We ran PBEsol on orthorhombic lithium indium sulfide LiInS₂ (Pmn2₁) (remark: doubtful) and found that its hole effective mass (harmonic mean over directions) is 1.181 m₀.
We ran optB88-vdW on monoclinic BaGe₂O₅ (C2/c) (remark: doubtful) and found that its hole effective mass (harmonic mean over directions) is 2.933 m₀.
When rhombohedral Zn₅S₂Te₃ (R3m) is calculated with r²SCAN+D3(BJ), the hole effective mass (harmonic mean over directions) is 0.280 m₀.
We ran MS2 on Au3TaSe2Te2 (Cmm2) and found that its hole effective mass (harmonic mean over directions) is 0.336 m₀.
We ran WC on trigonal Al₂BP₂As (P3m1) and found that its hole effective mass (harmonic mean over directions) is 0.276 m₀.
When monoclinic francium silver copper telluride FrAgCu₂Te₂ (C2/m) is calculated with TASK, the hole effective mass (harmonic mean over directions) is 0.606 m₀.
When Pb2CdS2Se (Cm) is calculated with PBEsol (remark: doubtful), the hole effective mass (harmonic mean over directions) is 0.331 m₀.
We ran r²SCAN on monoclinic strontium lanthanum silver sulfide SrLaAgS₃ (C2/m) (remark: doubtful) and found that its hole effective mass (harmonic mean over directions) is 0.537 m₀.